DFT results

formula; functional; remark; result
P-4m2 InGaP2(001) [zincblende (100)] on I-4 Cu2ZnSnS4(001), fit 2; r2SCAN+rVV10; -; "work of separation (WoS) 2.20 J m⁻²; smallest cross-interface atomic separation 2.23 angstrom; interface dipole -0.362 eV"
Pm-3m K3AuO(110) on Pmc21 AlGaN2(100) [wurtzite (11-20)], fit 2; r2SCAN+rVV10; -; "work of separation (WoS) 1.15 J m⁻²; smallest cross-interface atomic separation 1.78 angstrom; interface dipole -3.55 eV"
CaS(100) (Fm-3m)/LaBr3(10-11) (P6_3/m); r2SCAN+rVV10; -; "work of separation (WoS) 0.358 J m⁻²; smallest cross-interface atomic separation 2.81 angstrom; interface dipole -1.00 eV"
interface between CuPd(110) and lithium niobate-type LiNbO3(11−20); r2SCAN+rVV10; this method failed a lab check: a work of adhesion's change between two substrates; "interfacial cleavage energy 0.990 J m⁻²; work of adhesion (limited to the metal's work of cohesion) 0.986 J m⁻²; Young's contact angle 120 deg"
Pm-3m ZrIr3(110) on Pnma LaScO3(100); r2SCAN+rVV10; this method failed a lab check: work of separation; work of separation (WoS) 2.14 J m⁻²
Fm-3m CaSe(100) on R3c BaB2O4(11-20); r2SCAN+rVV10; -; "work of separation (WoS) 0.628 J m⁻²; smallest cross-interface atomic separation 2.18 angstrom; interface dipole 1.49 eV"
ScB2(11-20) (P6/mmm)/TbMg(100) (Pm-3m), coincidence cell 2; r2SCAN+rVV10; -; "work of separation (WoS) 3.14 J m⁻²; smallest cross-interface atomic separation 2.61 angstrom; contact potential difference Φ(ScB2) − Φ(TbMg) 0.860 eV"
Fm-3m MgO(100) on Ia-3 AgSbF6(100); r2SCAN+rVV10; -; "work of separation (WoS) 0.685 J m⁻²; smallest cross-interface atomic separation 2.16 angstrom; interface dipole 0.143 eV"
Mg(0001) (P6_3/mmc)/LiBr(100) (Fm-3m); r2SCAN+rVV10; this method failed a lab check: work of separation; work of separation (WoS) 0.203 J m⁻²
HfRu(111) (Pm-3m)/Ca2AsI(0001) (R-3m); r2SCAN+rVV10; this method failed a lab check: work of separation; work of separation (WoS) 1.02 J m⁻²
ThCl4(101) (I4_1/amd)/BaSnO3(110) (Pm-3m); r2SCAN+rVV10; -; "work of separation (WoS) 1.34 J m⁻²; smallest cross-interface atomic separation 2.13 angstrom; interface dipole 0.732 eV"
ScAlN2(110) (Pmc2_1) [wurtzite (10-10)]/TiS3(001) (P2_1/m); r2SCAN+rVV10; -; "work of separation (WoS) 0.608 J m⁻²; smallest cross-interface atomic separation 2.69 angstrom; interface dipole -0.513 eV"
Fm-3m BaTe(100) on I41/amd TiO2(101); r2SCAN+rVV10; -; "work of separation (WoS) 0.811 J m⁻²; smallest cross-interface atomic separation 2.58 angstrom; interface dipole -0.821 eV"
Mo3B2(201) (P4/mbm)/TiN(100) (Fm-3m); r2SCAN+rVV10; -; "work of separation (WoS) 2.32 J m⁻²; smallest cross-interface atomic separation 1.54 angstrom; contact potential difference Φ(Mo3B2) − Φ(TiN) 1.94 eV"
SrSnO3(001) (Pnma)/Pb2O3(100) (P2_1/c); r2SCAN+rVV10; -; "work of separation (WoS) 0.898 J m⁻²; smallest cross-interface atomic separation 2.48 angstrom; interface dipole -0.162 eV"
I4/mmm BaO2(001) on I-42d CuInS2(110); r2SCAN+rVV10; -; "work of separation (WoS) 0.516 J m⁻²; smallest cross-interface atomic separation 2.22 angstrom; interface dipole -1.45 eV"
CdSe(110) (F-43m)/CaPtO3(110) (Cmcm); r2SCAN+rVV10; -; "work of separation (WoS) 1.08 J m⁻²; smallest cross-interface atomic separation 2.12 angstrom; interface dipole -0.506 eV"
Au(111) (Fm-3m)/Dy2O2Te(103) (I4/mmm); r2SCAN+rVV10; this method failed a lab check: work of separation; work of separation (WoS) 1.18 J m⁻²
YF3(111) (Pnma)/SnO2(100) (P4_2/mnm); r2SCAN+rVV10; -; "work of separation (WoS) 1.45 J m⁻²; smallest cross-interface atomic separation 2.08 angstrom; interface dipole -0.741 eV"
Rb2Se3(110) (Cmc2_1)/GeSe(100) (Pnma); r2SCAN+rVV10; -; "work of separation (WoS) 0.270 J m⁻²; smallest cross-interface atomic separation 2.92 angstrom; interface dipole -0.911 eV"
YAlO3(100) (Pnma)/Rb2SnCl6(110) (Fm-3m); r2SCAN+rVV10; -; "work of separation (WoS) 0.538 J m⁻²; smallest cross-interface atomic separation 2.73 angstrom; interface dipole 0.0346 eV"
interface between Pd(111) and rock salt-type KCl(001); r2SCAN+rVV10; this method failed a lab check: a work of adhesion's change between two substrates; "interfacial cleavage energy 0.550 J m⁻²; work of adhesion (limited to the metal's work of cohesion) 0.551 J m⁻²; Young's contact angle 135 deg"
Ni3Sn4(20-1) (C2/m)/Pt2Ge3(100) (Pnma); r2SCAN+rVV10; -; "work of separation (WoS) 2.20 J m⁻²; smallest cross-interface atomic separation 2.39 angstrom; contact potential difference Φ(Ni3Sn4) − Φ(Pt2Ge3) -0.154 eV"
K2O(111) (Fm-3m)/Na2S(111) (Fm-3m); r2SCAN+rVV10; -; "work of separation (WoS) 0.777 J m⁻²; smallest cross-interface atomic separation 2.29 angstrom; interface dipole -0.556 eV"